{"formula": "tetragonal Zr₂Fe", "case": "Al dopant on a Fe site (AlFe), 1 in 8", "xc": "LDA", "density of states within about 0.4 eV of the Fermi level [states/eV per atom]": 1.117}
{"formula": "Bi₃SbSe₃Te₃", "sg": "Pm", "case": "sheet, 1 layer", "xc": "HSE06", "theoretical smallest direct gap [eV]": 1.262}
{"formula": "monoclinic NaOH", "sg": "P21/m", "case": "(010) surface, 10.1 Å film", "xc": "LDA", "electron affinity [eV]": 1.75}
{"formula": "ordered AlAs₀.₅Sb₀.₅", "sg": "R3m", "xc": "PBE", "lowest optical phonon at the zone centre (negative if imaginary) [cm⁻¹]": 59.87}
{"formula": "WMoGe2Si2", "sg": "P4mm", "case": "(110) surface, 7.0 Å film", "xc": "PBE", "work function [eV]": 4.29}
{"formula": "Zr₃Si₃N₈", "sg": "R3", "xc": "B3LYP", "theoretical widest gap near the Fermi level [eV]": 4.060, "theoretical gap between filled and empty levels [eV]": 4.060}
{"formula": "ordered Cd₀.₅Zn₀.₅S", "sg": "R3m", "case": "(112̄0) surface, 5.9 Å film", "xc": "r²SCAN", "surface energy [J/m²]": 0.48}
{"formula": "ordered GaSb₀.₂₅As₀.₇₅", "sg": "P4̄3m", "case": "neutral Sb vacancy (VSb), 32-atom cell", "xc": "r²SCAN", "remark": "doubtful", "net spin moment of the cell [μB]": 0.308, "largest spin moment on one atom [μB]": 0.019}
{"formula": "alpha-zirconium monosilicide", "case": "(001) surface, 5.3 Å film", "xc": "LDA", "density of states within about 0.2 eV of the Fermi level [states/eV per atom]": 1.057}
{"formula": "In2B3N5", "sg": "Imm2", "xc": "mBJ", "theoretical widest gap near the Fermi level [eV]": 2.198, "theoretical gap between filled and empty levels [eV]": 2.198}
{"formula": "Sr2NiWO6", "sg": "I4/m", "case": "(100) surface, 11.2 Å film", "xc": "HSE06", "remark": "not the ground state", "electron affinity [eV]": 3.41}
{"formula": "LiInBr₂I₂", "sg": "P2/m", "case": "sheet, 1 layer", "xc": "HSE06@PBE", "theoretical smallest direct gap [eV]": 2.654}